Simulation summary

interstitial B at the coincidence interface of Si-terminated CoSi2(111) with bcc Ta(110), one impurity atom per 1.22 nm², near-coincidence match of 5:8 surface cells, in-plane rotation 24.7°, misfit accommodated by straining the tantalum 0.5% and -1.5% by RPBE (remark: not checked against measurements; an idealized interface, with no sites tried inside the Ta; it's nearly two separate defects in one place) -> segregation energy from its most stable form, which pushes one Co off its site into an interstice, in bulk CoSi2 (negative if bound) (most stable site) -0.93 eV
F interstitial located at the Sigma 5 (310)[001] symmetric tilt boundary in fluorite CoSi₂, Γ = 1/0.89 atoms/nm² by r²SCAN (remark: not checked against measurements) -> segregation energy from its most stable form, which pushes one Co off its site into an interstice, in bulk CoSi2 (negative if bound) (most stable site) -1.48 eV